First-principles data

According to r2SCAN, Li6Ba3Fe3Al3As8P (Pmmn) has a rigidity modulus of 36 GPa and an elastic modulus of 87 GPa.
At the r2SCAN+rVV10 level, BFMg2N2 (R-3m) shows a rigidity modulus of 29 GPa and an elastic modulus of 79 GPa.